At the r2SCAN level, Sr₂AuZn (P2₁/m) (lattice parameters set to Sr₂RhZn values) shows a ⟨d_NN⟩ of 2.934 angstrom and an average of the 2 shortest interatomic distances from the Au site of 2.638 angstrom.
According to rVV10, L12 Pt₃Ga ([110]–[001] shear strain: +6.75%) has a density of states N(E) averaged over approximately E_F ± 0.2 eV of 0.637 states/eV per atom and a Fermi velocity averaged over the Fermi surface of 3.513 10⁵ m/s.